Sc₂Co₂Si (space group Immm) / MACE-MPA-0 (machine-learned potential) (remark: without LO-TO splitting) / top zone-centre optical mode 326 cm⁻¹
Pd₃NiZn₂(0 1 0) surface (space group Cmmm), 19.0 Å film / r2SCAN / DOS near EF (about ±0.2 eV) 0.445 states/eV per atom / largest atomic spin magnetic moment 1.018 Bohr magnetons